First-principles data

monoclinic CoGe₂Ir₂PtSi₆ (Pm), -1% equibiaxial strain in (001) by HISS+SOC -> density of states within about 0.4 eV of the Fermi level 0.215 states/eV per atom
hexagonal C₂Cr₂TiV (P6₃/mmc) by GGA-PBEsol (remark: doubtful) -> density of states within about 0.4 eV of the Fermi level 0.872 states/eV per atom, largest spin moment on one atom 0.524 μB